epsilon-VO(PO4) (Cc) / an optimally tuned hybrid (PBE-based) / calculated energy difference ΔEg between the smallest direct and fundamental band gaps using the optimally tuned (OT) hybrid 0.03 eV / optimally tuned αSR 30.0 % / spread of the Wannier function used for tuning 0.93 Å²
Bi2 O1 Sr4 (I4mm), Y incorporated on the Sr sublattice / a hydrogen-like model (on r²SCAN+rVV10's band mass) (remark: a hydrogen-like estimate) / donor ionization energy ΔED from the conduction band edge 0.01 eV / deepest defect level measured from the nearest band edge 0.01 eV
Cu2 Hg1 O4 (P-1) / r2SCAN / ρ 7.07 g cm⁻³ / energy above the convex hull of competing phases 79 meV per atom / cohesive energy per atom 3.29 eV/atom
L12 NbZn3 (Pm-3m), (310) surface / r²SCAN+rVV10 / work function Φ 4.08 eV